Calculated properties

DFT-LDA gives S4Se4SiSn3 in P-3m1 (remark: doubtful: the gap is so narrow that the bands may be inverted) a hole mass (harmonic mean over directions) of 0.505 m_e. GGA-PBEsol gives Zn3S2Se in P3m1 (at 6 GPa) a hole mass (harmonic mean over directions) of 0.321 m_e. DFT-LDA predicts that NaScTe2 in I4/mcm has a hole mass (harmonic mean over directions) of 0.527 m_e. RPBE gives ordered WSe1.25Te0.75 in P3m1 (-0.5% uniaxial strain parallel to [1-100]) a hole mass (harmonic mean over directions) of 0.980 m_e. WC gives CaCdFP in P4/nmm (remark: doubtful) a hole mass (harmonic mean over directions) of 0.420 m_e. GGA-PBEsol predicts that AgLaO2 in R-3m (at the lattice parameters of LuAgO2) has a hole mass (harmonic mean over directions) of 0.563 m_e. GGA-PBE gives PbZn5SeTe5 in P3m1 (remark: doubtful: the gap is so narrow that the bands may be inverted) a hole mass (harmonic mean over directions) of 0.266 m_e. DFT-LDA predicts that YScGa2O6 in R3 (on the lattice of YScAl2O6) has a hole mass (harmonic mean over directions) of 2.622 m_e. GGA-PBEsol gives ilmenite-type MnNiO3 in R-3 (-2.4% isotropic strain within the (11-20) plane) (remark: doubtful) a hole mass (harmonic mean over directions) of 1.080 m_e and an energy relative to the unstrained cell of 13.10 meV/atom. GGA-PBEsol gives K2Se5Sn2 in C2/c a hole mass (harmonic mean over directions) of 0.869 m_e. GGA-PBE predicts that NbO5Ta in I4mm (P = 6 GPa) (remark: doubtful) has a hole mass (harmonic mean over directions) of 1.515 m_e. GGA-PBE gives SrCaTi2O6 in P4/mmm (on the lattice of SrCaZr2O6) (remark: doubtful) a hole mass (harmonic mean over directions) of 1.362 m_e. GGA-PBE gives potassium cadmium fluoride in Pm-3m (at the lattice parameters of KZnF3) (remark: doubtful) a hole mass (harmonic mean over directions) of 0.863 m_e. GGA-PBEsol predicts that C2Na2Pd in P-3m1 (remark: doubtful) has a hole mass (harmonic mean over directions) of 0.743 m_e. RPBE+D3 predicts that PbSiCl6 in C2 (+1.2% uniaxial strain along [100]) has a hole mass (harmonic mean over directions) of 2.434 m_e. GGA-PBEsol predicts that ClO8Pb2Se2V in P2_1 (+0.75% shear deformation between [010] and [100]) (remark: doubtful) has a hole mass (harmonic mean over directions) of 6.370 m_e.